Q: What does r2SCAN+rVV10 give for recoil-free γ-ray resonance absorption by neptunium-237 in triclinic NpSe2BrCl (space group P-1, #2)?
A: The isomer shift against NpAl2 (Np) is 11 mm/s.

Task: estimate the r²SCAN result for the 237Np Mössbauer spectrum of Sr2NpO2N2 (space group I4/mmm).
Answer: isomer shift against NpAl2 (Np) -58 mm/s

Q: What does r²SCAN give for the 237Np Mössbauer spectrum of LiNpMo2O8 (space group C2)?
A: The isomer shift against NpAl2 (Np) is 27 mm/s.

Q: What does r2SCAN+rVV10 give for the 237Np Mössbauer spectrum of LiTl4Np3Te8 (space group R-3m)?
A: The isomer shift against NpAl2 (Np) is 13 mm/s.

Task: estimate the r2SCAN+rVV10 result for recoil-free γ-ray resonance absorption by neptunium-237 in monoclinic CdNpBr6 (space group C2/m, #12).
Answer: isomer shift against NpAl2 (Np) -2 mm/s

Task: estimate the r²SCAN result for recoil-free γ-ray resonance absorption by neptunium-237 in orthorhombic Ac3NpO7 (space group Cmcm, #63).
Answer: isomer shift against NpAl2 (Np) -35 mm/s

Task: estimate the r²SCAN result for recoil-free γ-ray resonance absorption by neptunium-237 in monoclinic Cs2NpI4Cl2 (space group C2/m, #12).
Answer: isomer shift against NpAl2 (Np) -1 mm/s

Task: estimate the r2SCAN+rVV10 result for recoil-free γ-ray resonance absorption by neptunium-237 in orthorhombic NpIBr3 (space group Pmma, #51).
Answer: isomer shift against NpAl2 (Np) 2 mm/s

Q: What does r²SCAN give for the 237Np Mössbauer spectrum of RbMnNpBr6 (space group P-31c)?
A: The isomer shift against NpAl2 (Np) is 28 mm/s.

Task: estimate the r²SCAN result for recoil-free γ-ray resonance absorption by neptunium-237 in trigonal TlNpTiCl6 (space group P-31c, #163).
Answer: isomer shift against NpAl2 (Np) 30 mm/s

Task: estimate the r2SCAN+rVV10 result for recoil-free γ-ray resonance absorption by neptunium-237 in monoclinic Sr2CeNpS6 (space group P21/c, #14).
Answer: isomer shift against NpAl2 (Np) -6 mm/s

Task: estimate the r2SCAN+rVV10 result for recoil-free γ-ray resonance absorption by neptunium-237 in trigonal NaCuNpBr6 (space group P-31c, #163).
Answer: isomer shift against NpAl2 (Np) 0.00 mm/s

Q: What does r2SCAN+rVV10 give for recoil-free γ-ray resonance absorption by neptunium-237 in monoclinic RbNiNpS3 (space group P21/m, #11)?
A: The isomer shift against NpAl2 (Np) is 5 mm/s.

Q: What does r²SCAN give for recoil-free γ-ray resonance absorption by neptunium-237 in orthorhombic NpAmO3 (space group Pnma, #62)?
A: The isomer shift against NpAl2 (Np) is -2 mm/s.

Q: What does r²SCAN give for the 237Np Mössbauer spectrum of Na2MgNpSe4 (space group P2/m)?
A: The isomer shift against NpAl2 (Np) is -1 mm/s.

Task: estimate the r²SCAN result for the 237Np Mössbauer spectrum of LiTl2Np3O12 (space group R-3m).
Answer: isomer shift against NpAl2 (Np) -80 mm/s, quadrupole coupling (Np) 238.90 mm/s, field gradient Vzz (Np) 122 ×10²¹ V/m² and field gradient's asymmetry (Np) 0.30